Computed values

DFT (PBE) run on trigonal InGaAlN3 (space group P3m1), -2.4% biaxial strain in the (0001) plane, other dimensions held finished: strain-induced change in total energy = 19.97 meV per atom, mean in-plane stress σ∥ (positive = tensile) = -10.36 GPa
DFT-LDA run on antifluorite Na2S (space group Fm-3m), +2% biaxial strain in the (001) plane, other dimensions held finished: strain-induced change in total energy = 4.344 meV per atom, mean in-plane stress σ∥ (positive = tensile) = 1.522 GPa
Stillinger-Weber (force field) run on zinc-blende CdTe (space group F-43m), +3% biaxial strain in the (001) plane, other dimensions held finished: strain-induced change in total energy = 11.87 meV per atom, mean in-plane stress σ∥ (positive = tensile) = 1.748 GPa
PET-OMAD-S (machine-learned potential) run on hcp Ti, -3.6% biaxial strain in the (0001) plane, other dimensions held finished: strain-induced change in total energy = 35.05 meV per atom, mean in-plane stress σ∥ (positive = tensile) = -9.905 GPa
DFT (PBEsol) run on cubic LiF (space group Fm-3m), -2% biaxial strain in the (111) plane finished: strain-induced change in total energy = 4.613 meV per atom, mean in-plane stress σ∥ (positive = tensile) = -3.844 GPa
DFT (PBEsol) run on rhombohedral Al4C3, -0.8% biaxial strain in the (0001) plane finished: strain-induced change in total energy = 2.038 meV per atom, mean in-plane stress σ∥ (positive = tensile) = -3.617 GPa
DFT (PBE) run on ZnO (space group F-43m), +1.5% biaxial strain in the (001) plane, other dimensions held finished: strain-induced change in total energy = 3.814 meV per atom, mean in-plane stress σ∥ (positive = tensile) = 3.380 GPa
PET-OMat-S (machine-learned potential) run on Li2CuSb (space group F-43m), -2% uniaxial strain along [111] finished: strain-induced change in total energy = 2.480 meV per atom, uniaxial stress σ (positive in tension) = -2.579 GPa